Computed values

Q: What does RPBE//rev-vdW-DF2 give for Cl loss from MoCl5* to give MoCl4* and Cl* on the Si-terminated (110) facet of Mo3Si already carrying 17.7 Mo adatoms per nm² (surface cell area 1.35 nm²) (remark: a reactant or product has no intact minimum; further bonds break past the saddle)?
A: The transition-state level on the energy profile, with the gas-phase reactant as zero is -5.93 eV.

Q: What does LAK ΔSCF on r²SCAN geometries give for an O atom (of a hydroxyl; neighbours In at 2.16 Å (which has 5 O), In at 2.24 Å (5 O), In at 2.65 Å (5 O); H at 0.974 Å; 0.97 Å from the defect) at an O vacancy holding two H (charge +2; as one H on metal and a hydroxyl; the missing O was bonded to 2 In, 1 Ga and 1 Zn; nearest metals Zn at 2.0 Å, In at 2.2 Å, In at 2.3 Å, Ga at 2.5 Å and In at 3.4 Å) in amorphous In-Ga-Zn-O (In:Ga:Zn = 1:2:1) (remark: a learned potential made the glass; without the cell's charged background, about 0.2 eV higher per unit of positive charge)?
A: The core-electron binding energy shift ΔCEBE of O 1s from the O mean in the defect-free film is 2.04 eV.